First-principles data

ZrSe2O6 (P-3m1) / LDA (remark: doubtful: it includes the strain energy of another functional's geometry) / E_f: -1.90 eV atom⁻¹ [expt.: ZrSe2O6 (phase not stated): formation enthalpy = -1.8535 eV/atom (298.15 K, HF solution calorimetry)]
CuSbF6 (Fm-3m) / HSE06 (remark: doubtful) / calculated smallest valence-to-conduction band gap at the same k-point: 0.332 eV